Computed values

r2SCAN gives ScTaCr4 (F-43m) an average volume per atom of 14.1 Å³ per atom.
r2SCAN predicts that hexagonal Ca5(AsO4)3(O2) (P63/m) has a calculated bandgap energy of 0.00 eV.